We ran DFT (r2SCAN) on Pb at the Cu/TiN coincidence phase boundary with (111) planes facing each other and N-terminated TiN (area per solute 0.66 nm², supercell with 4:3 surface cells, rotation angle 30°, in-plane strains in TiN of -2.4% and -2.4%) (remark: not checked against measurements; an idealized interface, with no sites tried inside the TiN) and found that its free-surface segregation energy of a solute from a substitutional site in bulk Cu to the TiN fracture surface (negative if bound) is -3.61 eV.

We ran DFT (r2SCAN) on fcc Cu symmetric tilt Σ5 (210)/[001] GB with Hf solute (A = 0.86 nm² per solute) (remark: not checked against measurements) and found that its segregation energy to the free surface, referenced to a substitutional solute in bulk Cu, most favourable site on either fracture surface (negative favours segregation) is -0.36 eV.